At the r2SCAN with semicore states level, a Zn atom (bonded to 4 O at 1.90 to 2.05 Å) in amorphous In-Zn oxide (In:Zn = 1:2) (defect-free, quenched sample 3) (remark: such values missed their lab check; a learned potential made the glass) shows a ⁶⁷Zn quadrupolar coupling constant C_Q of 22.0 MHz.

According to r2SCAN with semicore states, a Zn atom (bonded to 4 O at 1.92 to 2.02 Å) (the higher in coupling of 2 such) in amorphous Ga-Zn oxide (Ga:Zn = 1:1) (defect-free, quenched sample 4) (remark: such values missed their lab check; a learned potential made the glass; the sign means little, as η is near 1) has a ⁶⁷Zn quadrupolar coupling constant C_Q of 15.1 MHz.

At the LAK on r2SCAN geometries level, a Zn atom (bonded to 4 O; to 5 O without the defect; 3.93 Å from the defect) at an O vacancy holding one H (charge -1; as H on metal; the missing O was bonded to 3 Ga; nearest metals Ga at 1.2 Å, Ga at 1.8 Å, Ga at 2.8 Å, Ga at 2.9 Å and Zn at 3.5 Å) in amorphous ternary oxide containing gallium and zinc in a mole ratio of 2 to 1 (remark: such values missed their lab check; a learned potential made the glass; metals trap two of the electrons) shows a ⁶⁷Zn quadrupolar coupling constant C_Q of 28.6 MHz.

At the r2SCAN with semicore states level, a Zn atom (bonded to 4 O at 1.92 to 2.05 Å) (the lower in coupling of 2 such) in In-Ga-Zn oxide (amorphous, 1:3:6 metal atomic ratio) (defect-free quenched configuration #7) (remark: such values missed their lab check; a learned potential made the glass; the sign means little, as η is near 1) shows a ⁶⁷Zn quadrupolar coupling constant C_Q of 21.8 MHz.

At the HSE06 on r2SCAN geometries level, a Zn atom (bonded to 4 O; 3.53 Å from the defect) at an O vacancy (charge 0; the missing O was bonded to 1 Ga and 2 Zn; nearest metals Zn at 1.3 Å, Ga at 1.6 Å, Zn at 1.7 Å, Zn at 3.4 Å and Ga at 3.5 Å) in amorphous ternary oxide containing gallium and zinc in a mole ratio of 1 to 2 (remark: such values missed their lab check; a learned potential made the glass) shows a ⁶⁷Zn quadrupolar coupling constant C_Q of 17.6 MHz.

According to HSE06 on r2SCAN geometries, a Zn atom (neighbours O at 1.91, 1.97, 2.02 and 2.13 Å; nearest metal In at 3.09 Å; 1.99 Å from the defect) at an O vacancy (charge +2; the missing O was bonded to 2 Ga and 1 Zn; nearest metals Zn at 2.0 Å, Ga at 2.4 Å, Ga at 3.0 Å, Zn at 3.5 Å and In at 3.6 Å) in amorphous In-Ga-Zn oxide (In:Ga:Zn = 1:4:1) (remark: such values missed their lab check; a learned potential made the glass) has a ⁶⁷Zn quadrupolar coupling constant C_Q of 50.3 MHz and a η (EFG) of 0.32.

At the HSE06 on r2SCAN geometries level, a Zn atom (bonded to 4 O; 3.98 Å from the defect) at an O vacancy (charge +2; the missing O was bonded to 4 Zn; nearest metals Zn at 2.1 Å, Zn at 2.4 Å, Zn at 2.6 Å, Zn at 3.0 Å and Ga at 3.2 Å) in amorphous ternary oxide containing gallium and zinc in a mole ratio of 1 to 5 (remark: such values missed their lab check; a learned potential made the glass; includes a lasting rearrangement of the glass) shows a ⁶⁷Zn quadrupolar coupling constant C_Q of 17.1 MHz.

According to r2SCAN with semicore states, a Zn atom (bonded to 4 O at 1.96 to 2.06 Å) in In-Ga-Zn oxide (amorphous, 2:1:2 metal atomic ratio) (defect-free quenched configuration #5) (remark: such values missed their lab check; a learned potential made the glass) has a ⁶⁷Zn quadrupolar coupling constant C_Q of 39.1 MHz.

At the LAK on r2SCAN geometries level, a Zn atom (bonded to 4 O; 3.71 Å from the defect) at an O vacancy (charge +2; the missing O was bonded to 3 In and 1 Zn; nearest metals In at 2.3 Å, Zn at 2.4 Å, In at 2.7 Å, In at 2.8 Å and In at 3.0 Å) in amorphous ternary oxide containing indium and zinc in a mole ratio of 2 to 1 (remark: such values missed their lab check; a learned potential made the glass; includes a lasting rearrangement of the glass) shows a ⁶⁷Zn quadrupolar coupling constant C_Q of 21.1 MHz.

At the LAK on r2SCAN geometries level, a Zn atom (bonded to 4 O; 3.28 Å from the defect) at an O vacancy holding two H (charge +2; as one H on metal and a hydroxyl; the missing O was bonded to 3 In; nearest metals In at 1.9 Å, In at 2.3 Å, In at 2.7 Å, Zn at 3.3 Å and Zn at 3.4 Å) in amorphous ternary oxide containing indium and zinc in a mole ratio of 1 to 1 (remark: such values missed their lab check; a learned potential made the glass; includes a lasting rearrangement of the glass) shows a ⁶⁷Zn quadrupolar coupling constant C_Q of 32.3 MHz.

According to HSE06 on r2SCAN geometries, a Zn atom (bonded to 4 O; 3.19 Å from the defect) at interstitial H (charge -1; as H on metal; nearest metals Ga at 1.6 Å, Ga at 2.7 Å, Ga at 2.9 Å, Zn at 3.2 Å and Zn at 3.4 Å) in In-Ga-Zn oxide (amorphous, 1:2:1 metal atomic ratio) (remark: such values missed their lab check; a learned potential made the glass; usually not the lowest form at this charge) has a ⁶⁷Zn quadrupolar coupling constant C_Q of -23.3 MHz.

At the HSE06 on r2SCAN geometries level, a Zn atom (bonded to 4 O; 2.50 Å from the defect) at interstitial H (charge +1; as a hydroxyl; nearest metals Zn at 2.5 Å, Zn at 2.5 Å, Zn at 2.6 Å, In at 2.7 Å and In at 3.2 Å) in In-Ga-Zn oxide (amorphous, 2:1:3 metal atomic ratio) (remark: such values missed their lab check; a learned potential made the glass; includes a lasting rearrangement of the glass) shows a ⁶⁷Zn quadrupolar coupling constant C_Q of 25.1 MHz.

According to LAK on r2SCAN geometries, a Zn atom (bonded to 4 O; 3.52 Å from the defect) at interstitial H (charge +1; as a hydroxyl; nearest metals Zn at 2.4 Å, Zn at 2.5 Å, Zn at 2.5 Å, Zn at 2.6 Å and In at 2.7 Å) in amorphous ternary oxide containing indium and zinc in a mole ratio of 1 to 5 (remark: such values missed their lab check; a learned potential made the glass) has a ⁶⁷Zn quadrupolar coupling constant C_Q of 26.0 MHz.

At the LAK on r2SCAN geometries level, a Zn atom (bonded to 4 O at 1.95 to 1.99 Å) in In-Ga-Zn oxide (amorphous, 1:1:4 metal atomic ratio) (defect-free quenched configuration #5) (remark: such values missed their lab check; a learned potential made the glass) shows a ⁶⁷Zn quadrupolar coupling constant C_Q of 17.2 MHz.

According to HSE06 on r2SCAN geometries, a Zn atom (bonded to 4 O; 3.37 Å from the defect) at an O vacancy holding one H (charge -1; as H on metal; the missing O was bonded to 2 In and 2 Zn; nearest metals Zn at 2.1 Å, In at 2.2 Å, In at 2.3 Å, Zn at 2.8 Å and Zn at 3.0 Å) in amorphous ternary oxide containing indium and zinc in a mole ratio of 1 to 3 (remark: such values missed their lab check; a learned potential made the glass; it may ionize in a larger cell; metals trap two of the electrons, and in HSE06 such forms are almost never as stable as charge +1) has a ⁶⁷Zn quadrupolar coupling constant C_Q of 22.0 MHz.

At the HSE06 on r2SCAN geometries level, a Zn atom (bonded to 5 O; 2.75 Å from the defect) at an O vacancy with one H 2.4 Å away (charge -1; as H on metal; the missing O was bonded to 1 In and 2 Zn; the metals nearest to the vacant site are Zn at 1.5 Å, Zn at 1.6 Å, In at 2.4 Å, Zn at 2.8 Å and Zn at 2.9 Å) in In-Ga-Zn oxide (amorphous, 5:1:6 metal atomic ratio) (remark: such values missed their lab check; a learned potential made the glass; it may ionize in a larger cell; metals trap two of the electrons, and in HSE06 such forms are almost never as stable as charge +1) shows a ⁶⁷Zn quadrupolar coupling constant C_Q of 21.3 MHz.

According to HSE06 on r2SCAN geometries, a Zn atom (neighbours O at 2.00, 2.00, 2.04 and 2.18 Å; H at 1.88 Å; nearest metal In at 3.14 Å; 1.88 Å from the defect) at two interstitial H from a split H2 (charge 0; as one H on metal and a hydroxyl; the metals nearest to either H are Zn at 1.9 Å, In at 1.9 Å, Ga at 2.4 Å, In at 2.5 Å and Zn at 3.2 Å) in low-density a-InGaZnO4 (ρ = 4.75 g/cm³) (remark: such values missed their lab check; a learned potential made the glass) has a ⁶⁷Zn quadrupolar coupling constant C_Q of 12.2 MHz and a η (EFG) of 0.65.